Simulation summary

At the MACE-MPA-0 (machine-learned potential) level, MnTe in Cmcm (+2.4% uniaxial strain along [010]) (remark: doubtful: it relaxed to a cell whose proportions differ from the given one's by over 8%) shows an elastic strain energy of 1.834 meV per atom and a σ (uniaxial, tension positive) of 1.013 GPa.

According to PBE+D3(BJ), Sb in Im-3m has a near-Fermi-level density of states (DOS, window half-width ≈ 0.4 eV) of 0.602 states/eV per atom, a shear modulus (VRH average) of 28.37 GPa, an E<sub>Hill</sub> of 74.94 GPa, a ν<sub>H</sub> of 0.321, a speed of sound (longitudinal, polycrystalline) of 3.702 km/s and a polycrystalline transverse sound velocity of 1.901 km/s. Experimentally, Sb (R-3m) has a Young's modulus of 77.9 GPa (as-cast), a longitudinal speed of sound of 3.14 km/s (298 K) and a transverse speed of sound of 1.73 km/s (293 K). Experimentally, Sb (rhombohedral, R-3m) has a Poisson's ratio of 0.33 (polycrystal, derived from measured elastic moduli). Experimentally, Sb (trigonal, R-3m) has a shear modulus of 20 GPa.

At the DFT (PBEsol) level, PtPdTe<sub>2</sub> in P-3m1 shows a near-Fermi-level density of states (DOS, window half-width ≈ 0.2 eV) of 0.530 states/eV per atom.

According to DFT (r2SCAN), TaMoC2 in P4/mmm has a Debye temperature from elastic constants of 615.3 K.

At the PET-OMat-S (machine-learned potential) level, Ag1 Co1 Mn2 Sb2 in R3m, No. 160 shows a mean atomic volume of 19 A^3/atom.

According to SCAN, SnPb4Ge5 in Imm2 has a formation energy per atom of 0.2 eV atom⁻¹.

At the DFT (PBEsol) level, ordered Hf<sub>0.5</sub>Zr<sub>0.5</sub>NiAl in Amm2 ((001) plane strained biaxially by -1%) shows a mean atomic volume of 15 A^3/atom.

According to DFT (PBEsol), ordered Ta<sub>0.5</sub>Nb<sub>0.5</sub>VN<sub>2</sub> in Pmm2 has a maximum distance from N to its first-shell neighbors of 2.171 Å.